Compound & Case & Method & Remark & Result \\
\hline
β-Si3N4(0001) slab capped with 6.0 NH2/nm² and 6.0 NH/nm² & etch step (*N)2(*NH)SiBr + HF(g) → (*N)2(*NH)SiF + HBr(g) (HF replacing Br), cell area 1.50 nm² & transition-state theory on RPBE//r²SCAN+rVV10 & r2SCAN+rVV10 missed its lab check on barriers & log10 of the rate constant in s⁻¹ for reaction from the adsorbed state at 25 °C -9.4; log10 of the rate constant in s⁻¹ for reaction from the adsorbed state at 250 °C 0.5; log10 of the rate constant in s⁻¹ for reaction from the adsorbed state at 600 °C 5.7 \\
neutral Si–O bond hydrolysis in Si(OSiH3)(OH)2–OSiH3 (SiO2 cluster model) in water & model with 4 extra explicit waters, reacting associatively in pure water & ωB97M-V/C-PCM//B3LYP-D4 & this method missed its lab check; the change with temperature is unreliable & log10(k_Eyring/s⁻¹) per bond at 80 °C in pure water -2.7; log10(k_Eyring/s⁻¹) per bond at 160 °C in pure water -2.0 \\
Ge vacancy near the interface of pseudomorphic Si on Si0.75Ge0.25(001) & 7.5 Å into Si0.75Ge0.25 from interface 1, local environment 2 Ge + 2 Si & DFT-r2SCAN & one site in one model; includes a wider rearrangement of the stack; the same calculation in HSE06 missed its lab check & defect effective U parameter centered on charge state +1 0.15 eV; defect effective U parameter centered on charge state 0 0.34 eV \\
bilayer GaSe-structure Ga2SSe in AbbA CbbC stacking with S faces meeting at the interface (Se-Ga-Ga-S below, S-Ga-Ga-Se above) & stacking notation starts at the bottom, capitals mark anions & optB86b-vdW & not checked against measurements; sensitive to the choice of valence shells & relative stacking energy (reference: AbbA BaaB) -3.75 meV per unit cell; distance from the top atomic plane of the lower layer to the bottom atomic plane of the upper layer 3.052 Å \\